- CeRh2B2C in I4/mmm: DFT-r2SCAN number of 2p electrons per boron atom in filled states 2.4, centroid of the occupied B 2p PDOS (E_F = 0) -4.47 eV, number of 2p electrons per carbon atom in filled states 3.3, centroid of the occupied C 2p PDOS (E_F = 0) -4.19 eV